Calculated properties

## SrAu₂Sn₂ [I4/mmm]
DFT-r2SCAN results
reflection dip wavelength λ_dip: 660 nm
reflectivity at the dip: 47 %

## TaIrCu [Imm2]
DFT-r2SCAN results
Fermi-level density of states: 0.50 per eV per atom

## RbCaLaCl₆ [P-31c]
DFT-r2SCAN results
r2SCAN band gap without spin-orbit coupling: 5.30 eV

## Rb₃Br₂Cl [P-3m1]
r2SCAN+rVV10 results
formation energy from the elements: -2.08 eV/atom